We ran r2SCAN+rVV10 on the band of the Ta-O stretch of OH bonded to Hf and Ta (one mode per cell) at the reacting site after the step Ta-O-H* + HfCl4 → Ta-O-HfCl3* + HCl (earlier: TaCl5 binds at O-H and loses Cl as HCl, then H2O replaces the grafted group's Cl with OH, releasing HCl (four times)) on α-cristobalite SiO2(101) with 4.9 single silanols per nm² (1.6 nm² cell) (remark: the product may have lower forms) and found that its mean length of the stretching bonds is 2.086 Å, its Cartesian force constant between the bond's two atoms (along the bond) is 8.0 eV/Å² and its share of the named motion in the band is 60 %.